formula & space group & system & method & remark & result \\
\hline
O transport along the Σ11 (113)/[11̄0] symmetric tilt grain boundary in face-centred cubic Al & - & - & r2SCAN & this method missed its lab check & [11̄0] diffusion activation energy, migration plus any defect formation 0.75 eV; [332̄] diffusion activation energy, migration plus any defect formation 1.06 eV; minimum activation energy over directions, referenced to bulk diffusion -0.49 eV; Q_gb,min − Q_bulk + E_seg -0.60 eV \\
zincblende gallium monoarsenide & - & complex of a silicon-on-arsenic substitution and a gallium vacancy, charge -1, spin 1/2, about Cs symmetry, nucleus: Ga with 4 As at 2.45 to 2.48 Å, 6.04 Å from the atom with the most spin, mean of 2 alike & r²SCAN on HSE06 geometries & this charge is never the stable one; the isotropic part lacks core polarization; in a test radical the isotropic part was over 25% off the all-electron value & gallium-69 contact hyperfine constant 66.2 MHz; anisotropic part (A∥ − a_iso)/2 of the ⁶⁹Ga hyperfine interaction 4.94 MHz \\
reaction Sc(Me-amd)Cp2* → Sc(cyclo[CCHCHCHCH])(Me-amd)(Cp)* + H* on Al/Sc-terminated Al3Sc(111) precovered with 6.9 H per nm² & - & 2.03 nm² cell, Me-amd: N,N'-dimethylacetamidinate & harmonic transition-state theory on RPBE//rev-vdW-DF2 & the surface itself rearranges; the search may have missed a lower arrangement of the layer; may be too fast, as any rise to the separated fragments isn't counted; the reactant is unbound in this method, so this means little & base-10 logarithm of the forward reaction rate constant in s⁻¹ at 200 °C -2.2; base-10 logarithm of the forward reaction rate constant in s⁻¹ at 300 °C 0.3; base-10 logarithm of the forward reaction rate constant in s⁻¹ at 400 °C 2.1 \\
oxygen vacancy with incorporated nitrogen near the interface between amorphous HfO₂ and the amorphous SiO₂ beneath it & - & d_int = 5.5 Å (in a-HfO₂, from interface #1) & HISS & one site in one model; shallow levels aren't counted; the passivant doesn't stay bonded at the defect; the defect moves or rebonds away from this site; includes a wider rearrangement of the stack; a more oxidized form may be more stable & most stable defect charge state with the Fermi energy at the amorphous HfO₂ valence-band edge 5 e; stable charge state at the CBM of amorphous HfO₂ -1 e \\
amorphous In-Ga-Zn oxide (In:Ga:Zn = 2:3:1) & - & Ga atom (bonded to 4 O at 1.84 to 1.90 Å), defect-free, quenched sample 7 & LAK on r²SCAN geometries & such values missed their lab check; a learned potential made the glass & ⁷¹Ga NMR quadrupolar coupling parameter C_Q -16.9 MHz \\
hexagonal La2O3 & P-3m1 & Ge on La's site next to interstitial H, charge +1, spin 1/2, about Cs symmetry, nucleus: Ge with 4 O at 1.86 to 1.93 Å, part of the defect and with the most spin & r²SCAN on HSE06 geometries & this charge is never the stable one; the isotropic part lacks core polarization & isotropic ⁷³Ge hyperfine constant -565 MHz; ⁷³Ge anisotropic hf coupling A_aniso (A∥ = A_iso + 2A_aniso) -12.1 MHz \\
unpassivated diamond (100) 2×1 with symmetric dimers & - & C atom (in CH3; bonded to 3 H, and to C of the surface) of reacted SiMe3(NMe2) (split into C4H12NSi (on C) and CH3 (on C)), adsorption density 0.99 nm⁻² & r²SCAN on r²SCAN+rVV10 geometries & other products may be lower & C Bader charge (ground state) -0.01 e; q_Bader(C) with the core hole (hole charge included) -1.15 e; ΔN_Bader of the adsorbate (core-hole state minus ground state, overestimates charge transfer) 0.62 \\
ordered GeSe₀.₂₅S₀.₇₅ & P1̄ & carbon-on-sulfur substitution, atomically ordered alloy, substitution at the 2i Wyckoff site, 3 neighbouring Ge atoms, average site–Ge distance 2.43 Å & r²SCAN+rVV10 with HSE06 band edges & - & transition level ε(−/0) measured from the VBM 0.19 eV; transition level ε(−/0) measured down from the CBM 1.43 eV; transition level ε(2−/−) measured from the VBM 0.46 eV; transition level ε(2−/−) measured down from the CBM 1.16 eV \\
HfO₂/SiO₂ on Si₀.₅Ge₀.₅(001) pseudomorphically strained to Si & - & O atom (bonded to 2 Si at 1.61 to 1.65 Å with an angle of 148°; 2.2 Å from the defect's centre; 1.1 Å into the amorphous SiO2 from the Si0.5Ge0.5/SiO2 interface at the channel's upper face) at an O vacancy (charge 0; 0.1 Å into the amorphous SiO2 from the Si0.5Ge0.5/SiO2 interface at the channel's upper face) in a stack & HSE06 ΔSCF & atoms' shifts narrowly missed their lab check; one small model of the interface; the alloy is an ordered stand-in & shift in the oxygen 1s binding energy from its average in the interior of the amorphous SiO₂ on the channel's upper face in the structure without the defect -0.66 eV \\
H–Si(100)(2×1) with one Si–H bond per dimer atom & - & band of the skeletal bend at Si bonded to C, two O and Si (mixed with the Si-Si stretch of Si bonded to C, two O and Si; the highest in wavenumber of 3 such; one mode per cell) at the reacting site after the step Si-H* + SiPh(OMe)3 → Si-SiPh(OMe)2* + MeOH, 1.2 nm² supercell & PBEsol & not checked against measurements; the product may have lower forms; rough, from few k-points & per-cell infrared absorption intensity summed over x and y in the surface plane 23 km/mol \\
alpha-aluminum(III) oxide & - & silver interstitial, charge +2, spin 1/2, about Ci symmetry, nucleus: O with 4 Al at 1.89 to 2.13 Å and 1 Ag at 2.18 Å, 2.18 Å from the atom with the most spin, mean of 2 alike & DD-PBE0 on HSE06 geometries & - & ¹⁷O Fermi contact term 7.60 MHz; ¹⁷O dipolar hyperfine coupling T (A∥ = a_iso + 2T) 0.45 MHz; ¹⁷O quadrupolar coupling constant C_Q 2.06 MHz; Voronoi spin population of the atom -0.009 electrons \\
hexagonal gallium mononitride & - & complex of a magnesium-on-gallium substitution and a manganese-on-gallium substitution, q = 0, S = 3/2, approximate Cs symmetry & DD-PBE0 on HSE06 geometries & - & sum of Ga atomic spin populations 0.10 electrons; sum of Mg atomic spin populations 0.00 electrons; sum of Mn atomic spin populations 2.97 electrons; sum of N atomic spin populations -0.08 electrons \\
1L-MoS₂ after adsorption of 2.9 H/nm² & - & surface unit cell of 1.40 nm² & r²SCAN+rVV10 & a rebuilt layer, which a real surface needn't reach & shift of the vacuum level from the unmodified surface, relative to the potential deep in the slab -0.43 eV \\
binding of neutral C₄H₆O₅ to [Zr(OH)₄(H₂O)₂] in water yielding [Zr(C₄H₄O₅)(OH)₂(H₂O)₂] and 2 H₂O & - & ligand, in any protonation state: L-malate & LC-ωPBE-D3(BJ)/SMD//B3LYP-D4 with no outer waters & not checked against measurements, and ωB97M-V/SMD's mean absolute error on binding constants is 9.3 log units & log K value for the reaction at 25 °C 10.7 \\
SiH₂Cl₂ on Si-terminated C54 TiSi₂(111) with preadsorbed CH₃ (10.3 nm⁻²) & - & 1.36 nm² surface supercell & rev-vdW-DF2 & the surface itself rearranges; the layer rearranges into a lower form than its reference; an adsorbed state may be short-lived; the layer has a lower arrangement that the search missed; may include a further rebuilding of the surface & max. Cl-Si bond length (adsorbate) 2.06 angstrom; d(Si–H) in the adsorbate 1.48 angstrom \\
Mo(110) (clean) & - & band of the bend of SiH bonded to three Mo (the higher in wavenumber of 2 such; one mode per cell) at the reacting site before the step Cl* + SiH3* → SiH3Cl (earlier: SiH3Cl dissociates at its bond to Cl), 1.1 nm² supercell & rev-vdW-DF2 & not checked against measurements & surface-normal component of the infrared intensity per cell 0.0 km/mol \\